DD-r2SCANH run on SiC2N4 (space group Pn-3m) (remark: doubtful: the step to a band edge, which was taken from another method's bands, may not hold here) finished: calculated E_g^dir = 7.500 eV
DFT (LDA) run on TlRbSe (space group R3m) finished: calculated E_g^dir = 1.611 eV
HSE06+D3 run on orthorhombic Sb2Se3, +2% strain along [001], no Poisson relaxation finished: calculated E_g^dir = 1.560 eV, strain-induced change in total energy = 1.162 meV/atom, uniaxial stress (tension positive) = 0.691 GPa; vs observed: unstrained Sb2Se3 (Pnma): smallest direct gap = 1.22 eV
HSE06+D3 run on LuAlCl6 (space group C2) finished: calculated E_g^dir = 6.260 eV
PBE0+SOC run on ZnCd3S4 (space group R3m) finished: calculated E_g^dir = 2.873 eV
DFT-PBEsol run on Ge3N4 (space group P31c), -1.2% uniaxial strain parallel to [11-20] finished: calculated E_g^dir = 2.312 eV
DFT-r2SCAN run on Na2CdS2 (space group P3m1) finished: calculated E_g^dir = 1.511 eV
evGW0@r2SCAN run on MgPdF6 (space group R-3) finished: calculated E_g^dir = 6.290 eV
DFT-HSE06 run on Ga4CdP4Se (space group R3m), -1% uniaxial strain parallel to [0001] finished: calculated E_g^dir = 2.134 eV
r2SCAN0 run on SrRbSbCl6 (space group P312) finished: calculated E_g^dir = 5.371 eV
DFT-r2SCAN run on HgMgGe2As4 (space group I-4), -2.4% uniaxial strain parallel to [001] finished: calculated E_g^dir = 0.295 eV
CAM-B3LYP run on CaSeO4 (space group Pmn21) finished: calculated E_g^dir = 9.534 eV